First-principles data

Q: What does PBE give for a neutral antimony self-interstitial (Sb_i) in rhombohedral InGaAsSb in R3m, rhombohedral (supercell of 28 atoms)?
A: The largest displacement of a host atom is 2.080 Å.

Task: estimate the PBEsol result for the (11-20) face of trigonal ZrTiNbN3 in P3m1, trigonal (t_film = 9.3 Å).
Answer: E_vac − EF 3.09 eV

Task: estimate the r²SCAN+rVV10 result for the (001) face of monoclinic HfMoN2O2 in C2/m, monoclinic (t_film = 13.0 Å).
Answer: conduction band minimum below the vacuum level 5.85 eV

Task: estimate the PBE result for a film, in (010) orientation, of SiCO4 (thickness: approx. 8 Å, indexing: ordered cell, substitution: Te for outermost O).
Answer: IP 5.30 eV

Task: estimate the PBE result for the (11-20) face of trigonal CdHgSSe in P3m1, trigonal (t_film = 8.6 Å).
Answer: IP 5.81 eV

Q: What does LDA give for rhombohedral Tl3AsSe3 in R3m, rhombohedral?
A: The calculated largest energy gap near the Fermi level is 0.659 eV and the calculated occupied-unoccupied gap is 0.659 eV.
When it is measured, the band gap is 1.3 eV.

Task: estimate the optB86b-vdW result for orthorhombic TaTi3O8 in Pmmm, orthorhombic (remark: doubtful: it includes the strain energy of another functional's geometry).
Answer: formation energy per atom -3.17 eV atom⁻¹

Task: estimate the PBEsol result for trigonal TiSnSi2O8 in P3m1, trigonal.
Answer: me* 1.00 mₑ

Q: What does LDA give for the (11-20) surface of InBP2 in R3m (7.2 Å film)?
A: The IP is 5.21 eV.

Q: What does PBEsol give for a sheet of FeNiI2Br2?
A: The lattice constant a is 3.789 Å, the mean distance to the closest neighbouring atom is 2.597 Å, the thickness d from the bottommost to the topmost atom is 3.011 Å, the average distance d_avg from Ni to the 6 nearest atoms is 2.620 Å and the average distance d_avg from Fe to the 6 nearest atoms is 2.669 Å.

Task: estimate the PBEsol result for a neutral vacancy on the silicon sublattice (V_Si) (site 5 of 10) in monoclinic SnGeSi14 in Cm, monoclinic (supercell of 32 atoms).
Answer: mean radial displacement of the defect's first coordination shell (positive outward) -0.371 Å and largest displacement of a host atom 1.129 Å

Task: estimate the PBEsol result for a neutral C vacancy (next to 2 Hf and 4 Zr) in HfZrC2 in Pmmn (32-atom cell).
Answer: DOS within ~0.4 eV of EF 0.209 states/eV per atom

Task: estimate the PBE result for defect chalcopyrite ZnGa2Te4 in I-4, tetragonal.
Answer: lattice constant a 6.067 Å and c-axis lattice parameter 12.02 Å
As measured, it has a = 5.937, c = 11.87 Å (defect chalcopyrite, 298 K, structure assignment uncertain).

Task: estimate the PBE result for Ga substituting for Sn (4-fold site) in SnSi2CGe2 in P3m1 (1 in 6).
Answer: lattice constant a 3.779 Å and change in average atomic volume -1.818 %

Task: estimate the r²SCAN result for a neutral vacancy on the arsenic sublattice (V_As) (site 1 of 5) in monoclinic In2Al3As5 in Cm, monoclinic (supercell of 30 atoms).
Answer: mean radial displacement of the defect's first coordination shell (positive outward) -0.183 Å and largest displacement of a host atom 0.410 Å

Task: estimate the r²SCAN+D3(BJ) result for I substituting for Se (site 4 of 4) in Hf2ZrSe4Te2 in P3m1 (1 in 16).
Answer: DOS within ~0.4 eV of EF 0.272 states/eV per atom

Q: What does PBE give for a (010) film of MgZn2O3 (about 15 Å thick ({110} on the underlying cubic axes), with Cd for the outermost Zn)?
A: The conduction band minimum below the vacuum level is 4.40 eV.

Task: estimate the PBEsol result for the (100) face of orthorhombic OsB2 in Pmmn, orthorhombic (t_film = 5.7 Å).
Answer: mean distance to the closest neighbouring atom 1.864 Å, slab thickness between the outermost nuclei 4.176 Å and minimum nearest-neighbour distance 1.703 Å

Q: What does r²SCAN+D3(BJ) give for a neutral selenium self-interstitial (Se_i) in monoclinic WMoSSe3 in Cm, monoclinic (supercell of 24 atoms)?
A: The calculated largest energy gap near the Fermi level is 0.378 eV and the calculated occupied-unoccupied gap is 0.378 eV.

Task: estimate the PBE+D3(BJ) result for bismuth on the selenium site (Bi_Se) in orthorhombic WMo3S6Se2 in Pmm2, orthorhombic (substituted fraction x = 1/4) (remark: doubtful: the moment doesn't fit the electron count, so bands are partly filled on this k-mesh).
Answer: M_tot per cell 0.751 μ_B and maximum atom-resolved spin moment 0.100 μ_B

Task: estimate the PBEsol result for orthorhombic CrGe2Se3 in Immm, orthorhombic.
Answer: V/N 20.2 Å3/atom

Q: What does PBEsol give for monoclinic Cd2Zn8S8TeSe in Pm, monoclinic?
A: The density is 4.689 g cm⁻³, the mean distance to the closest neighbouring atom is 2.357 Å, the lattice constant a is 6.776 Å, the b-axis lattice constant is 3.924 Å, the c-axis lattice parameter is 16.29 Å and the lattice angle β of the conventional cell is 97.99 deg.

Task: estimate the PBE result for barium on the lanthanum site (Ba_La) in rhombohedral LaYScAlO6 in R3, rhombohedral (substituted fraction x = 1/4).
Answer: lattice constant a 5.581 Å, c-axis lattice parameter 13.54 Å, ⟨d⟩ from the doped site to its 3 NNs 2.540 Å and change in average atomic volume 1.092 %

Task: estimate the r²SCAN result for the (100) surface of In5P3Bi2 in I-4m2 (6.6 Å film).
Answer: DOS within ~0.2 eV of EF 0.134 states/eV per atom

Task: estimate the r²SCAN result for the (110) surface of rock-salt LaSe in Fm-3m (12.8 Å film).
Answer: E_vac − EF 2.24 eV

Q: What does PBE give for Fe substituting for Ni in VNiSi in F-43m (12.5% Fe)?
A: The M_tot per cell is 5.286 μ_B and the maximum atom-resolved spin moment is 0.721 μ_B.

Task: estimate the LDA result for the (010) face of orthorhombic ZnSb (t_film = 3.9 Å).
Answer: surface formation energy 0.57 J m⁻²

Q: What does rev-vdW-DF2 give for rhombohedral MnBi2S4 in R-3m, rhombohedral?
A: The formation energy per atom is -0.48 eV atom⁻¹.

Q: What does PET-OMat-S (machine-learned potential) give for orthorhombic Ti2Co4AgAl in Cmmm, orthorhombic?
A: The formation energy per atom is -0.30 eV atom⁻¹.

Q: What does LDA give for Cu substituting for Fe in LiFeP in P4/nmm (1 in 8) (remark: doubtful: it includes the strain energy of another functional's geometry)?
A: The substitution energy is 1.00 eV.

Q: What does HSE06@PBE give for the (100) face of matlockite (PbFCl) (t_film = 4.1 Å)?
A: The conduction band minimum below the vacuum level is 2.95 eV.

Task: estimate the SevenNet-l3i5 (machine-learned potential) result for zinc-blende GaAs.
Answer: formation energy per atom -0.35 eV atom⁻¹
Measurements on GaAs (F-43m) find a formation enthalpy of -71 kJ/mol (298 K).